DFT results

- tetragonal BaGa3Si (barium gallium silicide) in #107, neutral silicon on the gallium site (4-fold site), 45-atom cell: HSE12s density of states within about 0.4 eV of the Fermi level 0.231 states/eV per atom
- FeCo2Ni4 in Cm: PBEsol density of states within about 0.4 eV of the Fermi level 1.164 states/eV per atom, spin polarisation near the Fermi level -56.75 %, largest spin moment on one atom 2.425 μB